Calculated properties

Formula	Method	Remark	Result
Hg0.125Zn0.875Se0.5625Te0.4375/ZnSe1−xTex (x = 0.5) heterojunction grown on InP(001)	HSE06 + spin-orbit coupling	-	conduction band discontinuity ΔEc (positive if higher in ZnSe0.5Te0.5) 0.385 eV; valence band discontinuity ΔEv (positive if higher in Hg0.125Zn0.875Se0.5625Te0.4375) -0.005 eV; computed Eg(Hg0.125Zn0.875Se0.5625Te0.4375) 1.558 eV; computed Eg(ZnSe0.5Te0.5) 1.938 eV
InxGa1−xP (x = 0.1875)/GaAs1−xPx (x = 0.125) heterojunction grown on AlAs0.5P0.5(110)	HSE06 + spin-orbit coupling	-	conduction band discontinuity ΔEc (positive if higher in GaAs0.875P0.125) -0.157 eV; valence band discontinuity ΔEv (positive if higher in In0.1875Ga0.8125P) -0.482 eV; computed Eg(In0.1875Ga0.8125P) 2.177 eV; computed Eg(GaAs0.875P0.125) 1.538 eV
Si0.65625Ge0.21875Sn0.125/Si on Si0.5Ge0.5(001)	HSE06 + spin-orbit coupling	-	conduction band discontinuity ΔEc (positive if higher in Si) -0.348 eV; valence band discontinuity ΔEv (positive if higher in Si0.65625Ge0.21875Sn0.125) 0.408 eV; computed Eg(Si0.65625Ge0.21875Sn0.125) 0.732 eV; computed Eg(Si) 0.793 eV
GaAs/AlAs0.875P0.125 on GaAs(001)	HSE06 + spin-orbit coupling	-	conduction band discontinuity ΔEc (positive if higher in AlAs0.875P0.125) 0.034 eV; valence band discontinuity ΔEv (positive if higher in GaAs) 0.635 eV; computed Eg(GaAs) 1.304 eV; computed Eg(AlAs0.875P0.125) 1.974 eV
GaP/Al0.6875Ga0.3125P on GaP(110)	HSE06 + spin-orbit coupling	-	conduction band discontinuity ΔEc (positive if higher in Al0.6875Ga0.3125P) -0.417 eV; valence band discontinuity ΔEv (positive if higher in GaP) 0.394 eV; computed Eg(GaP) 2.218 eV; computed Eg(Al0.6875Ga0.3125P) 2.195 eV
InP1−xSbx (x = 0.1875)/ZnSe1−xTex (x = 0.9375) heterojunction grown on GaSb(110)	HSE06 + spin-orbit coupling	this method failed a lab check: barrier for electrons	conduction band discontinuity ΔEc (positive if higher in ZnSe0.0625Te0.9375) 1.154 eV
SrTiO3/K0.5Na0.5NbO3 on LSAT(001)	a dielectric-dependent hybrid + spin-orbit coupling	this method failed a lab check: barrier for electrons	conduction band discontinuity ΔEc (positive if higher in K0.5Na0.5NbO3) -0.571 eV
Ge/In0.25Al0.75As on Ge(110)	HSE06 + spin-orbit coupling	this method failed a lab check: barrier for electrons	conduction band discontinuity ΔEc (positive if higher in In0.25Al0.75As) 0.014 eV
AlxGa1−xSb (x = 0.375)/AlSb heterojunction grown on InAs(001)	HSE06 + spin-orbit coupling	-	conduction band discontinuity ΔEc (positive if higher in AlSb) 0.069 eV; valence band discontinuity ΔEv (positive if higher in Al0.375Ga0.625Sb) 0.286 eV; computed Eg(Al0.375Ga0.625Sb) 1.064 eV; computed Eg(AlSb) 1.419 eV
CaZrO3/NaTaxNb1−xO3 (x = 0.75) heterojunction grown on BaTiO3(001)	a dielectric-dependent hybrid + spin-orbit coupling	this method failed a lab check: barrier for electrons	conduction band discontinuity ΔEc (positive if higher in NaTa0.75Nb0.25O3) -2.141 eV
Si/Si1−xGex (x = 0.5625) heterojunction grown on Si(110)	HSE06 + spin-orbit coupling	-	conduction band discontinuity ΔEc (positive if higher in Si0.4375Ge0.5625) 0.123 eV; valence band discontinuity ΔEv (positive if higher in Si) -0.606 eV; computed Eg(Si) 1.123 eV; computed Eg(Si0.4375Ge0.5625) 0.640 eV
GaP/AlxGa1−xP (x = 0.75) heterojunction grown on GaP(110)	HSE06 + spin-orbit coupling	-	conduction band discontinuity ΔEc (positive if higher in Al0.75Ga0.25P) -0.452 eV; valence band discontinuity ΔEv (positive if higher in GaP) 0.429 eV; computed Eg(GaP) 2.218 eV; computed Eg(Al0.75Ga0.25P) 2.196 eV
Zn0.875Mg0.125S0.4375Se0.5625/Ge heterojunction grown on GaAs(110)	HSE06 + spin-orbit coupling	this method failed a lab check: barrier for electrons	conduction band discontinuity ΔEc (positive if higher in Ge) -0.075 eV
LaInO3/CaZrO3 heterojunction grown on LaInO3(001)	a dielectric-dependent hybrid + spin-orbit coupling	this method failed a lab check: barrier for electrons	conduction band discontinuity ΔEc (positive if higher in CaZrO3) 0.604 eV
Cd0.9375Mg0.0625Te/Hg0.25Mg0.75Te on MgTe(001)	HSE06 + spin-orbit coupling	-	conduction band discontinuity ΔEc (positive if higher in Hg0.25Mg0.75Te) 0.165 eV; valence band discontinuity ΔEv (positive if higher in Cd0.9375Mg0.0625Te) 0.326 eV; computed Eg(Cd0.9375Mg0.0625Te) 1.353 eV; computed Eg(Hg0.25Mg0.75Te) 1.844 eV
Zn0.75Mg0.25Te/InAs on InAs(110)	HSE06 + spin-orbit coupling	this method failed a lab check: barrier for electrons	conduction band discontinuity ΔEc (positive if higher in InAs) -1.610 eV